Al diffusion along the Σ17 (410)[001] symmetric tilt grain boundary in fcc Cu / RPBE (remark: the same calculation in r2SCAN missed its lab check) / sum of migration energy along [001] and any defect formation energy: 0.54 eV